Simulation summary

| formula | case | theory | remark | result |
|---|---|---|---|---|
| isolated slab with 4 metal-atom layers built from bulk ferroelectric Pca21 Hf₀.₅Zr₀.₅O₂ in the (111) orientation | polar axis c, Hf and Zr in alternate planes, 1×2 cell, with 1 × (O²⁻ added on the positive face and O²⁻ taken off on the negative face) per 91 Å² cell | r2SCAN+rVV10 | not checked against measurements | mean bond length of O bound to 2 cations (at the polarization's negative face) 2.01 Å; mean Bader charge of O bound to 2 cations (at the polarization's negative face) -1.27 e; mean bond length of O bound to 3 cations (at the polarization's negative face) 2.16 Å; mean Bader charge of O bound to 3 cations (at the polarization's negative face) -1.34 e; mean bond length of O bound to 4 cations (at the polarization's negative face) 2.18 Å; mean Bader charge of O bound to 4 cations (at the polarization's negative face) -1.34 e |
| isolated slab with 3 metal-atom layers built from bulk ferroelectric Pca21 HfO₂ in the (010) orientation | polar axis c, bare | r2SCAN+rVV10 | not checked against measurements; it may have no barrier to the lower form; only metastable | mean bond length of O bound to 2 cations (at the face with the higher vacuum level) 2.05 Å; mean Bader charge of O bound to 2 cations (at the face with the higher vacuum level) -1.28 e; mean bond length of O bound to 3 cations (at the face with the higher vacuum level) 2.10 Å; mean Bader charge of O bound to 3 cations (at the face with the higher vacuum level) -1.29 e |
| freestanding (100)-oriented antipolar Pbca ZrO₂ thin film with a thickness of 7 cation layers | indexed on a 10.1 × 5.3 × 5.1 Å cell, bare | r2SCAN+rVV10 | not checked against measurements | mean bond length of O bound to 2 cations (at the face with the higher vacuum level) 2.05 Å; mean Bader charge of O bound to 2 cations (at the face with the higher vacuum level) -1.27 e; mean bond length of O bound to 3 cations (at the face with the higher vacuum level) 2.12 Å; mean Bader charge of O bound to 3 cations (at the face with the higher vacuum level) -1.34 e; mean bond length of O bound to 4 cations (at the face with the higher vacuum level) 2.26 Å; mean Bader charge of O bound to 4 cations (at the face with the higher vacuum level) -1.36 e |